Y3Ni2CuAl3 in P-62m was studied in BLYP, where its density of states within about 0.2 eV of the Fermi level equals 0.686 states/eV per atom.
Ti2Ir2Co2ZnAl in P-4m2 was studied in PBEsol+SOC, where its density of states within about 0.2 eV of the Fermi level equals 0.415 states/eV per atom, its largest spin moment on one atom equals 0.586 μB and its largest orbital moment on one atom, in size equals 0.008 μB.
Within PBEsol, ordered Hf0.125Zr0.875 in #71 is found to have a density of states within about 0.2 eV of the Fermi level of 1.068 states/eV per atom.
Cu4ZnGa3 in #166 was studied in HSE03, where its density of states within about 0.2 eV of the Fermi level equals 0.245 states/eV per atom.
CaMg3La2Ni4 in #21 (in the unit cell of CaMg3La2Pt4) was studied in r2SCAN, where its density of states within about 0.2 eV of the Fermi level equals 0.656 states/eV per atom.
Sc5RhPd4 in #123 (+2% (100) biaxial strain, out-of-plane dimension fixed) was studied in PBEsol, where its density of states within about 0.2 eV of the Fermi level equals 0.655 states/eV per atom and its mean in-plane stress, positive in tension equals 5.213 GPa.
Mn2SbBi in R-3m (on the lattice of Sc2SbBi) was studied in rSCAN, where its density of states within about 0.2 eV of the Fermi level equals 0.312 states/eV per atom, its mean Fermi velocity equals 8.412 10⁵ m/s, its spin polarisation near the Fermi level equals 64.05 % and its largest spin moment on one atom equals 4.223 μB.
Ca4Ir2Pt2AlGa in #5 was studied in r2SCAN, where its density of states within about 0.2 eV of the Fermi level equals 0.427 states/eV per atom.
Within GW (G0W0 from PBEsol), Mo in #225 is found to have a density of states within about 0.2 eV of the Fermi level of 1.295 states/eV per atom and a mean Fermi velocity of 5.053 10⁵ m/s.
Within BLYP, FePd2PtNi4 in #47 is found to have a density of states within about 0.2 eV of the Fermi level of 1.187 states/eV per atom, a spin polarisation near the Fermi level of -64.47 % and a largest spin moment on one atom of 3.043 μB.
Within BEEF-vdW, WIr2Co in Ama2 is found to have a density of states within about 0.2 eV of the Fermi level of 0.608 states/eV per atom, a spin polarisation near the Fermi level of 2.38 % and a largest spin moment on one atom of 0.873 μB.
bcc V was studied in rSCAN, where its density of states within about 0.2 eV of the Fermi level equals 1.658 states/eV per atom and its mean Fermi velocity equals 4.155 10⁵ m/s.